formula & space group & case & method & result \\
\hline
scandium oxybromide & P4/nmm & - & r2SCAN+D4 & net spin moment 0.00 Bohr magnetons per atom \\
MnScN2 & I41/amd & - & r2SCAN & atomic volume 10.3 A^3/atom \\
Cu$_3$ZnO$_4$ & P$\bar{4}$m2 & - & r2SCAN & net spin moment 0.00 Bohr magnetons per atom \\
ScTeI & Pmmn & - & diffusion Monte Carlo on cohesion (with LDA's fixed nodes) & diffusion Monte Carlo cohesive energy 3.97 eV per atom \\
Cd$_4$BeO$_5$ & Cmc2$_1$ & - & r2SCAN & E$_{form}$ -1.54 eV per atom \\
Pd$_3$SnO$_5$ & Cmmm & - & r2SCAN+rVV10 & calculated E$_g$ 0.00 eV \\
K$_2$Mg$_3$SiAs$_4$ & C222 & - & r2SCAN+rVV10 & atomic volume 25.5 A^3/atom \\
BaNi$_2$SiO$_6$ & R$\bar{3}$m & - & r2SCAN+U & calculated E$_g$ 0.00 eV \\
Cs$_{14}$(Te$_3$)(PO$_4$)$_4$ & P1 & - & an optimally tuned hybrid (PBE-based, with a spin-orbit correction) & calculated optimally tuned hybrid-functional separation between the lowest direct gap and the fundamental gap 0.26 eV \\
Ti$_3$BO (031) & Pnma & - & r2SCAN & surface energy γ 2.23 J m-2 \\
YC & P21/c & - & r2SCAN+rVV10 & net spin moment 0.00 Bohr magnetons per atom \\
Mg$_5$Sn$_3$Ge$_2$P$_{10}$ & I$\bar{4}$ & - & r2SCAN & density ρ 3.25 g cm⁻³; decomposition energy ΔE$_d$ (compound minus competing phases) 7 meV/atom; atomization energy per atom 3.40 eV per atom \\
NiCoSnO5 & Cc & - & r2SCAN+U+rVV10 & atomic volume 9.9 A^3/atom \\
AgPtSe2 & P-3 & - & r2SCAN+rVV10 & atomic volume 20.1 A^3/atom \\
NaV$_4$O$_8$ & C2/m & element: Na & r2SCAN+U & average voltage for full Na extraction 2.59 V \\
LiHg2InS4 & I-42m & (001) surface & r2SCAN+rVV10 & ionisation energy 6.17 eV \\